Simulation summary

crystal, symmetry, case, functional, remark, result
titanium chromium aluminum carbide (TiCrAlC), P3̄m1, +1% equibiaxial strain in (0001), PBE, -, "near-Fermi-level density of states (DOS, window half-width ≈ 0.2 eV) 0.472 states/eV per atom; energy difference ΔE with respect to the unstrained lattice 2.589 meV/atom; average of the two in-plane principal stresses (tension taken as positive) 3.280 GPa"
NbWSSe₃, P3m1, -, GFN1-xTB (tight binding), doubtful: it relaxed to a cell whose proportions differ from the given one's by over 8%, "near-Fermi-level density of states (DOS, window half-width ≈ 0.2 eV) 0.799 states/eV per atom"
IrNiGeSi, Pm, -, PBEsol, -, "near-Fermi-level density of states (DOS, window half-width ≈ 0.2 eV) 0.179 states/eV per atom"
L21 LuAu₂In, -, -3% equibiaxial strain in (001), PBE, -, "near-Fermi-level density of states (DOS, window half-width ≈ 0.2 eV) 0.387 states/eV per atom; average Fermi velocity 8.579 10⁵ m/s; energy difference ΔE with respect to the unstrained lattice 6.312 meV/atom; average of the two in-plane principal stresses (tension taken as positive) -1.695 GPa"
intermetallic Y₂RhZn, P4/mmm, +3% equibiaxial strain in (001), r2SCAN, doubtful, "near-Fermi-level density of states (DOS, window half-width ≈ 0.2 eV) 0.679 states/eV per atom; average Fermi velocity 5.098 10⁵ m/s"
Hf₂S₃Te, P3m1, keeping the Mo₂S₃Te lattice, PBE, -, "near-Fermi-level density of states (DOS, window half-width ≈ 0.2 eV) 0.649 states/eV per atom"
GeScInTe₄, R3m, -, rev-vdW-DF2, -, "near-Fermi-level density of states (DOS, window half-width ≈ 0.2 eV) 0.349 states/eV per atom"
tin triphosphide, R3̄m, +3% uniaxial deformation along [0001], PBE, -, "near-Fermi-level density of states (DOS, window half-width ≈ 0.2 eV) 0.232 states/eV per atom; energy difference ΔE with respect to the unstrained lattice 1.959 meV/atom; σ (uniaxial, tension positive) 0.866 GPa"